{"compound": "SnGe3Si2N8", "space_group": "R-3m", "system": "neutral Si vacancy, 56-atom cell", "method": "DFT (r2SCAN)", "mean radial displacement of the defect's first coordination shell (positive outward) [Å]": 0.255, "greatest distance moved by any host atom [Å]": 0.365}
{"compound": "cubic PbPo", "space_group": "Fm-3m", "system": "(110) facet, 13.9 Å film", "method": "hybrid DFT (HSE06)", "remark": "doubtful: it includes the strain energy of another functional's geometry", "surface formation energy [J/m²]": 0.23}
{"compound": "BaSiTe3", "space_group": "P-1", "system": "(001) surface, 7.9 Å film", "method": "hybrid DFT (HSE06)", "VBM depth below vacuum [eV]": 5.57}
{"compound": "orthorhombic CoFePBr", "space_group": "Pmm2", "system": "two-dimensional structure, 1 layer", "method": "rev-vdW-DF2", "cleavage energy E_cl [J/m²]": 0.50}